Calculated properties

NH3-mediated Sn–O bond hydrolysis in Sn(OH)3–OSn(OH)3 (SnO2 cluster model) in water, hydrolytic pathway, 1 M etchant, 3 added explicit waters | PBE0-D3(BJ)/SMD//B3LYP-D4 (remark: this method missed its lab check; includes the metal's uptake of water; the metal may hold too few waters; forms with a further bridge, which can be much lower, were left out) | G_rel of the reactant complex (RC) at 25 °C, with the infinitely separated reactants set to zero -86.4 kJ/mol | transition-state Gibbs energy with respect to the separated reactants (Sn–O scission, 25 °C) -50.9 kJ/mol | ΔGPC relative to isolated reactants (T = 25 °C) -55.8 kJ/mol
Si–O bond cleavage in Si(OH)3-OAs(OH)2 (a cluster model of As-doped oxide) by HF2⁻ in aqueous solution, 3 extra explicit H2O, [etchant] = 1 M, associative pathway | ωB97M-V/SMD//B3LYP-D4 (remark: this method missed its lab check) | G_rel of the reactant complex (RC) at 25 °C, with the infinitely separated reactants set to zero 18.3 kJ/mol | ΔG at 25 °C from the separated reactants to the first transition state (Si–F bond formation with hydrogen transfer) 52.2 kJ/mol | relative Gibbs energy of intermediate 1 (adduct, 25 °C, separated reactants = 0) 30.5 kJ/mol | relative Gibbs energy of TS2 (hydrogen transfer, 25 °C, separated reactants as zero) 32.9 kJ/mol | ΔG(IM2) relative to isolated reactants (adduct, T = 25 °C) 31.9 kJ/mol | TS3 free energy vs. free reactants (Si-O bond rupture, 25 °C) 32.6 kJ/mol
cleavage of the Si–Cl bond in the SiH(SiH3)2–Cl cluster model of halogen-etched silicon by OH⁻ in aqueous solution, 3 extra explicit H2O, [etchant] = 1 M, direct route, no adduct | ωB97M-V/C-PCM//B3LYP-D4 (remark: this method missed its lab check) | G_rel of the reactant complex (RC) at 25 °C, with the infinitely separated reactants set to zero 37.1 kJ/mol | ΔGPC relative to isolated reactants (T = 25 °C) -90.9 kJ/mol
the aqueous cleavage of the Si-O bond of Si(OH)2F-OSiH3 (a cluster model of SiO2) by HF2⁻ with NH4⁺, 3 further explicit waters, etchant at 1 mol/L, its parts already together, associative path | ωB97M-V/SMD//B3LYP-D4 (remark: this method missed its lab check) | G_rel of the reactant complex (RC) at 25 °C, with the infinitely separated reactants set to zero 8.2 kJ/mol | ΔG at 25 °C from the separated reactants to the first transition state (Si–F bond formation with hydrogen transfer) 28.4 kJ/mol | relative Gibbs energy of the intermediate adduct (25 °C, separated reactants taken as zero) 14.0 kJ/mol | ΔG(TS2, Si–O cleavage + H transfer) vs. separated reactants at 25 °C 41.2 kJ/mol | ΔGPC relative to isolated reactants (T = 25 °C) -1.6 kJ/mol
aqueous cleavage of the Si-O bond of Si(CH3)3-OSi(OH)3 (a cluster model of a silylated oxide or low-k film) by H2SO4, with 3 extra waters treated explicitly, 1 mol L⁻¹ preassembled etchant, direct pathway involving no adduct | r²SCAN-D4/SMD//B3LYP-D4 (remark: this method missed its lab check) | G_rel of the reactant complex (RC) at 25 °C, with the infinitely separated reactants set to zero 13.8 kJ/mol | Gibbs energy at 25 °C of the activated complex (forming Si···O, breaking Si···O, transfer of 2 H) minus that of the isolated reactants 104.8 kJ/mol | ΔGPC relative to isolated reactants (T = 25 °C) 21.1 kJ/mol
HF attack on Si(OH)3-C(SiH3)3 (a cluster representing SiC or SiCO) in water leading to Si–C cleavage, 3 extra explicit H2O, [etchant] = 1 M, associative pathway | LC-ωPBE-D3(BJ)/SMD//B3LYP-D4 (remark: this method missed its lab check) | G_rel of the reactant complex (RC) at 25 °C, with the infinitely separated reactants set to zero 17.9 kJ/mol | G(TS1) − G(separated reactants) for Si–F formation at 25 °C 78.1 kJ/mol | relative Gibbs energy of intermediate 1 (adduct, 25 °C, separated reactants = 0) 42.3 kJ/mol | Gibbs free energy of the second intermediate (bond cleaved, new group on the central atom) relative to the separated reactants at 25 °C 112.1 kJ/mol | free energy of the third transition state (3 hydrogen transfers) relative to the isolated reactants at 25 °C 117.8 kJ/mol | ΔGPC relative to isolated reactants (T = 25 °C) -66.6 kJ/mol
aqueous-phase Ge–Si bond scission by HF2⁻ in the Ge(OSiH3)(SiH3)2-SiH3 model cluster for SiGe under native oxide, 3 extra explicit H2O, [etchant] = 1 M, associative pathway | PBE0-D3(BJ)/SMD//B3LYP-D4 (remark: this method missed its lab check) | G_rel of the reactant complex (RC) at 25 °C, with the infinitely separated reactants set to zero 31.6 kJ/mol | ΔG‡(TS1) relative to separated reactants (Ge–F formation + 2 H transfers, 25 °C) 44.1 kJ/mol | relative Gibbs energy of the intermediate adduct (25 °C, separated reactants taken as zero) 44.2 kJ/mol | Gibbs energy of the second transition state relative to the separated reactants (Ge-F forms, Ge-Si breaks and 2 H transfers, 25 °C) 154.8 kJ/mol | ΔGPC relative to isolated reactants (T = 25 °C) 19.6 kJ/mol
aqueous cleavage of the Ge-O bond of GeH(GeH3)2-OH (a cluster model of germanium) by HF2⁻, 3 extra explicit H2O, [etchant] = 1 M, associative pathway | ωB97M-V/SMD//B3LYP-D4 (remark: this method missed its lab check) | G_rel of the reactant complex (RC) at 25 °C, with the infinitely separated reactants set to zero 19.9 kJ/mol | ΔG‡(TS1) relative to separated reactants (Ge–F formation + 2 H transfers, 25 °C) 45.0 kJ/mol | relative Gibbs energy of intermediate 1 (adduct, 25 °C, separated reactants = 0) 36.5 kJ/mol | G_rel of the 2nd TS (2 H transfers, T = 25 °C, zero at isolated reactants) 49.3 kJ/mol | ΔG(IM2) relative to isolated reactants (adduct, T = 25 °C) 21.6 kJ/mol | ΔGPC relative to isolated reactants (T = 25 °C) 7.5 kJ/mol
the aqueous cleavage of the Si-O bond of Si(OH)2-O in the ring Si(OH)2O(Si(OH)2O) (a cluster model of strained SiO2) by water, 3 further explicit waters, in pure water, associative path | LC-ωPBE-D3(BJ)/SMD//B3LYP-D4 (remark: this method missed its lab check) | G_rel of the reactant complex (RC) at 25 °C, with the infinitely separated reactants set to zero -2.7 kJ/mol | G(TS1) − G(separated reactants) for Si–O formation at 25 °C 13.7 kJ/mol | relative Gibbs energy of intermediate 1 (adduct, 25 °C, separated reactants = 0) 5.2 kJ/mol | ΔG(IM2) relative to isolated reactants (adduct, T = 25 °C) 10.7 kJ/mol | ΔGPC relative to isolated reactants (T = 25 °C) -80.6 kJ/mol
[In(OH)3-OSi(OH)3]⁻ + OH⁻ reaction (In–O bond cleavage, aqueous, cluster model of In silicate), hydrolytic pathway, 1 M etchant, 3 added explicit waters | r²SCAN-D4/SMD//B3LYP-D4 (remark: this method missed its lab check; continuum solvation is poor at so high a charge; includes the metal's uptake of water; the metal may hold too few waters; forms with a further bridge, which can be much lower, were left out) | G_rel of the reactant complex (RC) at 25 °C, with the infinitely separated reactants set to zero -23.6 kJ/mol | transition-state Gibbs energy with respect to the separated reactants (In–O scission, 25 °C) 13.9 kJ/mol | ΔGPC relative to isolated reactants (T = 25 °C) 1.1 kJ/mol
aqueous-phase Si–C bond cleavage by H2O in Si(OH)2F-CH2SiH3 (SiC or SiCO cluster model), +3 explicit H2O, pure H2O, associative | r²SCAN-D4/SMD//B3LYP-D4 (remark: this method missed its lab check) | G_rel of the reactant complex (RC) at 25 °C, with the infinitely separated reactants set to zero 4.0 kJ/mol | relative Gibbs energy of the intermediate adduct (25 °C, separated reactants taken as zero) 69.5 kJ/mol | Gibbs free energy change from the separate reactants to transition state 2 (Si–C bond rupture with 3 H transfers) at 25 °C 152.6 kJ/mol | ΔGPC relative to isolated reactants (T = 25 °C) -71.9 kJ/mol
Si–Si bond oxidation by HO2⁻ in water at a Si(OH)2-Si edge site of the H-capped Si10 cage cluster modeling Si(100), stepwise oxidative pathway, 1 M etchant, 3 added explicit waters | LC-ωPBE-D3(BJ)/SMD//B3LYP-D4 (remark: this method missed its lab check) | G_rel of the reactant complex (RC) at 25 °C, with the infinitely separated reactants set to zero -15.1 kJ/mol | G(TS1) − G(separated reactants) for Si–O formation at 25 °C 23.3 kJ/mol | relative Gibbs energy of the intermediate adduct (25 °C, separated reactants taken as zero) 8.4 kJ/mol | G_rel of TS2 (Si–O formation + Si–Si scission + O–O scission + H transfer, 25 °C, zero at isolated reactants) 33.9 kJ/mol | ΔGPC relative to isolated reactants (T = 25 °C) -523.0 kJ/mol
breaking of the Si-N bond in a cluster model of SiCN, Si(CH2SiH3)(OH)2-NHSiH3, on reaction with OH⁻ in the aqueous phase, 3 extra explicit H2O, [etchant] = 1 M, associative pathway | PBE0-D3(BJ)/SMD//B3LYP-D4 (remark: this method missed its lab check) | G_rel of the reactant complex (RC) at 25 °C, with the infinitely separated reactants set to zero -11.6 kJ/mol | G(TS1) − G(separated reactants) for Si–O formation at 25 °C 58.0 kJ/mol | relative Gibbs energy of the intermediate adduct (25 °C, separated reactants taken as zero) 34.3 kJ/mol | ΔG(TS2, Si–N cleavage + H transfer) vs. separated reactants at 25 °C 62.7 kJ/mol | ΔGPC relative to isolated reactants (T = 25 °C) -39.7 kJ/mol
hydrolysis of the Si–N bond in the silicon nitride cluster model Si(NHSiH3)3-NH2 by water in aqueous solution, +3 explicit H2O, pure H2O, associative | PBE0-D3(BJ)/SMD//B3LYP-D4 (remark: this method missed its lab check) | G_rel of the reactant complex (RC) at 25 °C, with the infinitely separated reactants set to zero 12.5 kJ/mol | G(TS1) − G(separated reactants) for Si–O formation at 25 °C 80.9 kJ/mol | relative Gibbs energy of the intermediate adduct (25 °C, separated reactants taken as zero) 5.2 kJ/mol | ΔGPC relative to isolated reactants (T = 25 °C) -39.7 kJ/mol
the aqueous cleavage of the Si-O bond of Si(OH)3-OAs(OH)2 (a cluster model of arsenic-doped oxide) by water, 3 further explicit waters, in pure water, associative path | PBE0-D3(BJ)/SMD//B3LYP-D4 (remark: this method missed its lab check) | G_rel of the reactant complex (RC) at 25 °C, with the infinitely separated reactants set to zero 0.8 kJ/mol | G(TS1) − G(separated reactants) for Si–O formation at 25 °C 55.1 kJ/mol | relative Gibbs energy of intermediate 1 (adduct, 25 °C, separated reactants = 0) 50.0 kJ/mol | ΔG(IM2) relative to isolated reactants (adduct, T = 25 °C) 70.1 kJ/mol | G_rel of the 3rd TS (Si–O bond scission with H transfer, T = 25 °C, zero at isolated reactants) 72.8 kJ/mol | ΔGPC relative to isolated reactants (T = 25 °C) 5.4 kJ/mol
the aqueous cleavage of the Sc-O bond of Sc(OH)2(H2O)-OSc(OH)2(H2O) (a cluster model of Sc2O3) by H2O2 (keeping its O-O bond), 3 further explicit waters, etchant at 1 mol/L, a path on which the metal first binds the new group | PBE0-D3(BJ)/SMD//B3LYP-D4 (remark: this method missed its lab check; includes the metal's uptake of water; the metal may hold too few waters; forms with a further bridge, which can be much lower, were left out) | G_rel of the reactant complex (RC) at 25 °C, with the infinitely separated reactants set to zero -52.8 kJ/mol | G(TS1) − G(separated reactants) for Sc–O formation at 25 °C -30.7 kJ/mol | ΔG for forming the first intermediate, with the bond unbroken and a new non-water ligand on the metal, from the separate reactants at 25 °C -48.7 kJ/mol | relative Gibbs energy of TS2 (hydrogen transfer, 25 °C, separated reactants as zero) -45.3 kJ/mol | ΔG(IM2) relative to isolated reactants (bond unbroken, new metal-bound group other than H₂O, T = 25 °C) -61.4 kJ/mol | TS3 free energy vs. free reactants (Sc-O bond rupture, 25 °C) -25.7 kJ/mol